Pb3SnTi2O9 in Pm was studied in revTPSS (remark: doubtful: it includes the strain energy of another functional's geometry), where its formation energy from the elements equals -2.03 eV atom⁻¹.
LaYAg3Zn in Cm (biaxial ε∥ = +2%, (100) plane) was studied in PBEsol, where its cell volume per atom equals 22.0 Å^3/atom.
TiCoPtAl in F-43m was studied in PBEsol, where its N(E) within ~0.2 eV of EF equals 0.807 states/eV per atom, its average vF equals 2.258 10⁵ m/s, its spin polarization around the Fermi energy equals -11.90 % and its maximum atom-resolved spin moment equals 1.203 Bohr magnetons.
Within HSE06, Ca4N2BrI in R-3m is found to have a calculated smallest valence-to-conduction band gap at the same k-point of 3.515 eV.
Within LDA, NbS in I4_1md is found to have a N(E) within ~0.2 eV of EF of 0.547 states/eV per atom, an average vF of 4.764 10⁵ m/s, a relative energy E_rel vs. the NiAs-type polymorph of 7.31 meV/atom, a GH of 107.8 GPa, a Hill-averaged Young's modulus of 275.9 GPa and a ν_VRH of 0.280.
Hg3GeO4 in P1 (+0.75% biaxial strain in the (100) plane) was studied in r²SCAN+D3(BJ) (remark: doubtful), where its directionally averaged hole effective mass (harmonic mean) equals 1.147 m_0.
Within HSE06, Ba3CaS4 in P4/mmm is found to have a cell volume per atom of 30.7 Å^3/atom.
Within SCC-DFTB+LJ (tight binding), C34H44 in P-1 (at 4.5 GPa) is found to have a calculated smallest valence-to-conduction band gap at the same k-point of 1.732 eV.